Computed values

Calculations on one NH3 molecule in SiBCN (amorphous, 8 at% H, model formula Si28B24N54C8H10) (bottleneck of a single cell, ring of 4 Si + 5 B + 9 N, center 1.65 Å from nearest unperturbed host atom, min. contact N–H 1.84 Å) with rev-vdW-DF2 on r2SCAN+rVV10 geometries (remark: not checked against measurements; the glass is a bond-switching model; for the intact gas, which may also react with the glass; a lower path may be missing) yield a permeation barrier (highest point on the lowest-barrier path through the glass, relative to the free gas) of 0.24 eV and a diffusion barrier (highest point on the lowest-barrier path through the glass, relative to the lowest-energy site) of 1.56 eV.

With r2SCAN+rVV10//rev-vdW-DF2, we obtain for scission of surface-bound CHC(CH)O into surface-bound CHCO and CH on Ru(10-15) (remark: the same calculation in rev-vdW-DF2 missed its lab check) an E<sub>a</sub> from the adsorbed reactant of 1.00 eV.